First-principles data

With MACE-MPA-0 (machine-learned potential), we obtain for Zn2Hg2SeTe3 (Cm) a formation energy per atom of -0.35 eV atom⁻¹.
With DFT-HSE06, we obtain for LuZr8 (P6/mmm) (remark: doubtful: it includes the strain energy of another functional's geometry) a formation energy per atom of -0.01 eV atom⁻¹.
With rSCAN, we obtain for BaSb2O6 (C2/c) (remark: doubtful: it includes the strain energy of another functional's geometry) a formation energy per atom of -2.11 eV atom⁻¹.
Calculations on BaMg6Ag2Au2 (Amm2) with PET-OMAD-S (machine-learned potential) yield a formation energy per atom of -0.37 eV atom⁻¹.